First-principles data

Pt₂Ca₂Si (space group C2/c, no. 15)
functional: DFT (r2SCAN)
crystal density: 8.01 g/cm3
formation energy ΔEcp relative to the most competing phases: -23 meV/atom
cohesive energy: 5.12 eV/atom
total DOS at the Fermi energy: 0.42 per eV per atom

BeFeB (space group Pnma, no. 62), non-spin-polarized
functional: DFT (r2SCAN)
crystal density: 5.68 g/cm3
cohesive energy: 5.07 eV/atom
total DOS at the Fermi energy: 0.63 per eV per atom

Sc₄S₆O₂₃ (space group P1, no. 1), gap: HSE06, wavelength: 589, thickness: 500
functional: r2SCAN with independent particles and HSE06's gap, at long wavelengths
zero-frequency IPA refractive index n(0): 1.61
static birefringence Δn (IPA): 0.040

TcZr₆Sb₂ (space group P6̄2m, no. 189)
functional: DFT (r2SCAN)
remark: the crystal is unstable
energy release (−ΔE) on reactive uptake of H₂: 1.88 eV per molecule

Tl2Cd2Te3 (space group I-4m2)
functional: DFT (r2SCAN)
volume per atom: 35.1 Å3/atom

ThTa2O7 (space group C2/m)
functional: hybrid DFT (HSE06)
calculated band gap: 4.27 eV

Si9O16(OH)4 (space group C2)
functional: r2SCAN+rVV10
crystal density: 2.47 g/cm3
formation energy ΔEcp relative to the most competing phases: 18 meV/atom
cohesive energy: 6.00 eV/atom

GaCuMn (space group P6₃/mmc, no. 194)
functional: DFT (r2SCAN)
net spin moment: 0.00 μ_B/atom

CrTl₃Cl₅ (space group I4/mcm, no. 140)
functional: r2SCAN+U+rVV10
volume per atom: 27.6 Å3/atom

BeBr2 (space group Pca21)
functional: HSE06+D3
calculated Eg^dir: 5.20 eV
crystal density: 3.83 g/cm3
expt.: BeBr2 (orthorhombic, Ibam): density 3.47 g/cm³

Sr₂BaAs₂ (space group P3̄m1, no. 164), compare: mixture
functional: DFT (LDA)
LDA equilibrium volume: 33.52 Å3/atom
energy of formation ΔEf (DFT-LDA): -1.148 eV/atom

Os₇Si (space group P6̄m2, no. 187)
functional: DFT (r2SCAN)
volume per atom: 13.9 Å3/atom